Calculated properties

the reaction Ru(PhEt)(chd)* + O* → Ru(chd)* + cyclo[C(CH2CH3)CH(O)CHCHCHCH]* on Ru(10-11) (PhEt: ethylbenzene, chd: 1,3-cyclohexadiene) was studied in harmonic transition-state theory on r²SCAN+rVV10//rev-vdW-DF2 (remark: the same calculation in rev-vdW-DF2 missed its lab check on barriers; an adsorbed state has a lower form, perhaps behind a barrier; a lower path, on which other bonds change too, may exist; only an estimate, as no saddle converged), where its log10 k_fwd (s⁻¹ per site, unit coverages) at 200 °C equals -2.5, its log10 k_fwd (s⁻¹ per site, unit coverages) at 300 °C equals 0.3 and its log10 k_fwd (s⁻¹ per site, unit coverages) at 400 °C equals 2.3.

Within harmonic transition-state theory on r²SCAN+rVV10//rev-vdW-DF2, Hf(NH₃)Br₃(ads) → HfBr₃(ads) + NH₃(ads) on mixed-terminated (Hf/N) HfN(100) (remark: the same calculation in rev-vdW-DF2 missed its lab check on barriers) is found to have a decadic logarithm of the forward rate coefficient in s⁻¹ at 200 °C of 5.6, a decadic logarithm of the forward rate coefficient in s⁻¹ at 300 °C of 6.9 and a decadic logarithm of the forward rate coefficient in s⁻¹ at 400 °C of 7.8.

Within harmonic transition-state theory on rev-vdW-DF2, the reaction chd* → cyclo[CH2CHCHCHCHCH]* + H* on Ir(111) precovered with 1.9 (Cp) per nm² (1.61 nm² cell, chd: 1,3-cyclohexadiene) (remark: this method missed its lab check on clean surfaces' barriers; the layer has a lower arrangement that the search missed; may be too fast, as any rise to the separated fragments isn't counted) is found to have a decadic logarithm of the forward rate coefficient in s⁻¹ at 200 °C of 7.5, a decadic logarithm of the forward rate coefficient in s⁻¹ at 300 °C of 8.5 and a decadic logarithm of the forward rate coefficient in s⁻¹ at 400 °C of 9.2.

MoO₂Cl₂* → MoOCl₂* + O* on H-precovered, Si-terminated Mo₃Si(110) (14.8 H/nm²) (1.35 nm² cell) was studied in harmonic transition-state theory on optB88-vdW//rev-vdW-DF2 (remark: the same calculation in rev-vdW-DF2 missed its lab check on clean surfaces' barriers; the layer rearranges into a higher form than its reference, and a lower one may exist; an adsorbed state may be short-lived; a lower path, on which other bonds change too, may exist; may be too fast, as any rise to the separated fragments isn't counted), where its decadic logarithm of the forward rate coefficient in s⁻¹ at 200 °C equals 3.4, its decadic logarithm of the forward rate coefficient in s⁻¹ at 300 °C equals 5.1 and its decadic logarithm of the forward rate coefficient in s⁻¹ at 400 °C equals 6.3.

Within harmonic transition-state theory on rev-vdW-DF2, the reaction MoF₂* + H* → MoF* + HF* on Mo/Si-terminated tetragonal MoSi₂(110) (remark: this method missed its lab check on barriers; the saddle is only one stage's, and another may be higher; DFT didn't follow the whole path) is found to have a log10 k_fwd (s⁻¹ per site, unit coverages) at 200 °C of -2.3, a log10 k_fwd (s⁻¹ per site, unit coverages) at 300 °C of 0.5, a log10 k_fwd (s⁻¹ per site, unit coverages) at 400 °C of 2.5 and a log10 of the backward rate constant in site⁻¹ s⁻¹ at 300 °C and unit coverages of 11.3.

the reaction CH* → C* + H* on Al/Cu-terminated θ-CuAl2(101) was studied in harmonic transition-state theory on r²SCAN+rVV10//rev-vdW-DF2 (remark: the same calculation in rev-vdW-DF2 missed its lab check on barriers), where its decadic logarithm of the forward rate coefficient in s⁻¹ at 200 °C equals -0.7, its decadic logarithm of the forward rate coefficient in s⁻¹ at 300 °C equals 1.8 and its decadic logarithm of the forward rate coefficient in s⁻¹ at 400 °C equals 3.5.

Within harmonic transition-state theory on optB88-vdW//rev-vdW-DF2, the reaction Ru(C6H6)* → Ru(cyclo[CCHCHCHCHCH])* + H* on Al/Ru-terminated RuAl(110) (remark: the same calculation in rev-vdW-DF2 missed its lab check on barriers) is found to have a decadic logarithm of the forward rate coefficient in s⁻¹ at 200 °C of 3.7, a decadic logarithm of the forward rate coefficient in s⁻¹ at 300 °C of 5.2 and a decadic logarithm of the forward rate coefficient in s⁻¹ at 400 °C of 6.3.

Within harmonic transition-state theory on rev-vdW-DF2, the reaction MoO2(acac)2* → MoO2(acac)* + acac* on Mo(321) precovered with 5.4 CO per nm² (1.67 nm² cell, acac: acetylacetonate) (remark: this method missed its lab check on clean surfaces' barriers; the surface itself rearranges; the layer rearranges into a higher form than its reference, and a lower one may exist; DFT didn't follow the whole path; may be too fast, as any rise to the separated fragments isn't counted) is found to have a decadic logarithm of the forward rate coefficient in s⁻¹ at 200 °C of 4.5, a decadic logarithm of the forward rate coefficient in s⁻¹ at 300 °C of 6.0, a decadic logarithm of the forward rate coefficient in s⁻¹ at 400 °C of 7.1 and a log10 of the unblocked reaction probability per gas-surface encounter at 300 °C (no blocking by the layer) of 0.0.

Within harmonic transition-state theory on rev-vdW-DF2, the reaction Rh(hfac)(CO)2* → Rh(CF3C(O)CC(CF3)O)(CO)2* + H* on Rh(211) precovered with 1.1 hfac per nm² (1.78 nm² cell, hfac: hexafluoroacetylacetonate) (remark: this method missed its lab check on clean surfaces' barriers; a lower path, on which other bonds change too, may exist; may be too fast, as any rise to the separated fragments isn't counted) is found to have a decadic logarithm of the forward rate coefficient in s⁻¹ at 200 °C of -3.2, a decadic logarithm of the forward rate coefficient in s⁻¹ at 300 °C of -0.1, a decadic logarithm of the forward rate coefficient in s⁻¹ at 400 °C of 2.0 and a log10 of the unblocked reaction probability per gas-surface encounter at 300 °C (no blocking by the layer) of 0.0.

the splitting of surface-bound AlI₃ into surface-bound AlI₂ and I on the Al/Rh-terminated (110) face of RhAl already carrying 3.0 PF₃ adsorbates per square nanometer (1.01 nm² cell) was studied in harmonic transition-state theory on RPBE//rev-vdW-DF2 (remark: a bond is so stretched that an adsorbate may be little more than its pieces; an adsorbed state may be short-lived; it may split as it lands; the layer rearranges into a higher form than its reference, and a lower one may exist; no saddle, as the path falls straight to the products; may be too fast, as any rise to the separated fragments isn't counted), where its decadic logarithm of the forward rate coefficient in s⁻¹ at 200 °C equals 10.6, its decadic logarithm of the forward rate coefficient in s⁻¹ at 300 °C equals 11.0 and its decadic logarithm of the forward rate coefficient in s⁻¹ at 400 °C equals 11.2.

the reaction NiCp(NO)* → Ni(cyclo[CCHCHCHCH])(NO)* + H* on Si-terminated NiSi2(111) precovered with 7.8 H per nm² (1.15 nm² cell) was studied in harmonic transition-state theory on optB88-vdW//rev-vdW-DF2 (remark: the same calculation in rev-vdW-DF2 missed its lab check on clean surfaces' barriers; the layer rearranges into a higher form than its reference, and a lower one may exist; the surface itself rearranges; may be too fast, as any rise to the separated fragments isn't counted), where its decadic logarithm of the forward rate coefficient in s⁻¹ at 200 °C equals -2.3, its decadic logarithm of the forward rate coefficient in s⁻¹ at 300 °C equals 0.3 and its decadic logarithm of the forward rate coefficient in s⁻¹ at 400 °C equals 2.2.

Within harmonic transition-state theory on optB88-vdW//rev-vdW-DF2, the reaction AlH(CH₃)₂Cl(a) + Cu(a) → Al(CH₃)₂Cl(a) + CuH(a) on Al/Cu-terminated (001) η2-CuAl (axis setting b < c < a) (remark: the same calculation in rev-vdW-DF2 missed its lab check on barriers; the saddle is only one stage's, and another may be higher; DFT didn't follow the whole path) is found to have a log10 k_fwd (s⁻¹ per site, unit coverages) at 200 °C of 5.4, a log10 k_fwd (s⁻¹ per site, unit coverages) at 300 °C of 6.6, a log10 k_fwd (s⁻¹ per site, unit coverages) at 400 °C of 7.5 and a log10 of the backward rate constant in site⁻¹ s⁻¹ at 300 °C and unit coverages of 4.4.

Within harmonic transition-state theory on r²SCAN+rVV10//rev-vdW-DF2, the reaction TiCpCl3* → Ti(cyclo[CCHCHCHCH])Cl3* + H* on Al-terminated γ-TiAl(110) precovered with 7.3 Cl per nm² (1.37 nm² cell) (remark: the same calculation in rev-vdW-DF2 missed its lab check on clean surfaces' barriers; the surface itself rearranges; the energy of spin polarization is rev-vdW-DF2's; the layer rearranges into a lower form than its reference; counts from the reactant's rearranged layer; the top may be too high, as its layer is in a higher form than the reactant's; the search may have missed a lower arrangement of the layer; may include a further rebuilding of the surface; the layer is metastable; the slab's lower magnetic state isn't used; may be too fast, as any rise to the separated fragments isn't counted) is found to have a decadic logarithm of the forward rate coefficient in s⁻¹ at 200 °C of 0.3, a decadic logarithm of the forward rate coefficient in s⁻¹ at 300 °C of 2.4 and a decadic logarithm of the forward rate coefficient in s⁻¹ at 400 °C of 3.9.

Within harmonic transition-state theory on optB88-vdW//rev-vdW-DF2, CH₂CC(ads) → CH₂(ads) + C2(ads) on mixed-terminated (Si/Ti) Ti₅Si₃(0001) (remark: the same calculation in rev-vdW-DF2 missed its lab check on barriers; the program warned about an electronic state) is found to have a decadic logarithm of the forward rate coefficient in s⁻¹ at 200 °C of 2.6, a decadic logarithm of the forward rate coefficient in s⁻¹ at 300 °C of 4.4 and a decadic logarithm of the forward rate coefficient in s⁻¹ at 400 °C of 5.7.

Within harmonic transition-state theory on r²SCAN+rVV10//rev-vdW-DF2, the step ZrBr₄* + AlH₃* → AlH₃Br* + ZrBr₃* on ZrAl₃(110) (D0_23 structure, Al-terminated) (remark: the same calculation in rev-vdW-DF2 missed its lab check on barriers; the barrier may be too low, as DFT didn't follow the whole path; a much lower path may exist) is found to have a log10 k_fwd (s⁻¹ per site, unit coverages) at 200 °C of -3.5, a log10 k_fwd (s⁻¹ per site, unit coverages) at 300 °C of -0.6, a log10 k_fwd (s⁻¹ per site, unit coverages) at 400 °C of 1.3 and a log10 of the backward rate constant in site⁻¹ s⁻¹ at 300 °C and unit coverages of 5.5.

Si₂H₆* → 2 SiH₃* on Si-terminated C54 TiSi₂(111) with 10.3 CH₃/nm² preadsorbed (1.36 nm² cell) was studied in harmonic transition-state theory on RPBE//rev-vdW-DF2 (remark: the surface itself rearranges; the layer rearranges into a lower form than its reference; an adsorbed state may be short-lived; the layer has a lower arrangement that the search missed; the barrier may be too high, as the path starts above the reactants' lowest state; the program warned about an electronic state; counts from the reactant's rearranged layer; the top may be too high, as its layer is in a higher form than the reactant's; may include a further rebuilding of the surface; the barrier may be too low, as DFT didn't follow the whole path; the reactant is unbound in this method, so this means little), where its decadic logarithm of the forward rate coefficient in s⁻¹ at 200 °C equals -20.2, its decadic logarithm of the forward rate coefficient in s⁻¹ at 300 °C equals -13.9 and its decadic logarithm of the forward rate coefficient in s⁻¹ at 400 °C equals -9.5.

the reaction CHN(CH)CH2CHN* → CHN(CH)CHCHN* + H* on Co/Si-terminated CoSi2(110) was studied in harmonic transition-state theory on rev-vdW-DF2 (remark: this method missed its lab check on barriers), where its decadic logarithm of the forward rate coefficient in s⁻¹ at 200 °C equals 5.4, its decadic logarithm of the forward rate coefficient in s⁻¹ at 300 °C equals 6.8, its decadic logarithm of the forward rate coefficient in s⁻¹ at 400 °C equals 7.8 and its log10 of the backward rate constant in site⁻¹ s⁻¹ at 300 °C and unit coverages equals 5.5.

Within harmonic transition-state theory on optB88-vdW//rev-vdW-DF2, SiH₂Cl₂* dissociating to SiHCl₂* + H* on Ni/Si-terminated NiSi(111) at 0.6 iPr-dad/nm² (1.54 nm² cell, iPr-dad: 1,4-diisopropyl-1,4-diazabutadiene) (remark: the same calculation in rev-vdW-DF2 missed its lab check on clean surfaces' barriers) is found to have a decadic logarithm of the forward rate coefficient in s⁻¹ at 200 °C of 7.8, a decadic logarithm of the forward rate coefficient in s⁻¹ at 300 °C of 8.4, a decadic logarithm of the forward rate coefficient in s⁻¹ at 400 °C of 8.9, a log10 of the backward rate constant in site⁻¹ s⁻¹ at 300 °C and unit coverages of -2.7 and a log10 of the unblocked reaction probability per gas-surface encounter at 300 °C (no blocking by the layer) of -2.6.

the reaction Al(EtCp)Cl2* → Al(EtCp)Cl* + Cl* on Al-terminated Ni2Al3(10-11) was studied in harmonic transition-state theory on optB88-vdW//rev-vdW-DF2 (remark: the same calculation in rev-vdW-DF2 missed its lab check on barriers), where its decadic logarithm of the forward rate coefficient in s⁻¹ at 200 °C equals 9.3, its decadic logarithm of the forward rate coefficient in s⁻¹ at 300 °C equals 9.7, its decadic logarithm of the forward rate coefficient in s⁻¹ at 400 °C equals 10.0, its log10 of the backward rate constant in site⁻¹ s⁻¹ at 300 °C and unit coverages equals 9.5 and its log10 of the probability of reaction per surface impingement from the gas at 300 °C equals 0.0.

the surface step NH₃* + I* ⟶ NH₂* + HI* on Mo₅Si₃(110) terminated by Si was studied in harmonic transition-state theory on rev-vdW-DF2 (remark: this method missed its lab check on barriers), where its log10 k_fwd (s⁻¹ per site, unit coverages) at 200 °C equals -6.5, its log10 k_fwd (s⁻¹ per site, unit coverages) at 300 °C equals -3.1, its log10 k_fwd (s⁻¹ per site, unit coverages) at 400 °C equals -0.8 and its log10 of the backward rate constant in site⁻¹ s⁻¹ at 300 °C and unit coverages equals 6.5.

Within harmonic transition-state theory on RPBE//rev-vdW-DF2, the dissociation of adsorbed Al(CH₃)₃Cl into adsorbed Al(CH₃)₂Cl and CH₃ on the Al-terminated NiAl(100) surface (remark: a bond is so stretched that an adsorbate may be little more than its pieces) is found to have a decadic logarithm of the forward rate coefficient in s⁻¹ at 200 °C of 10.6, a decadic logarithm of the forward rate coefficient in s⁻¹ at 300 °C of 10.9 and a decadic logarithm of the forward rate coefficient in s⁻¹ at 400 °C of 11.0.

Within harmonic transition-state theory on optB88-vdW//rev-vdW-DF2, the reaction CH3C(CH2)(CH3)NH2* → CH3C(CH2)2NH2* + H* on Pt(111) (remark: the same calculation in rev-vdW-DF2 missed its lab check on barriers) is found to have a decadic logarithm of the forward rate coefficient in s⁻¹ at 200 °C of 5.0, a decadic logarithm of the forward rate coefficient in s⁻¹ at 300 °C of 6.3, a decadic logarithm of the forward rate coefficient in s⁻¹ at 400 °C of 7.2 and a log10 of the backward rate constant in site⁻¹ s⁻¹ at 300 °C and unit coverages of 4.2.